{"formula": "FeAu7", "sg": "I4/mmm", "xc": "HSE06", "DOS within ~0.4 eV of EF [states/eV per atom]": 0.298, "maximum site-projected spin moment [μ_B]": 3.735}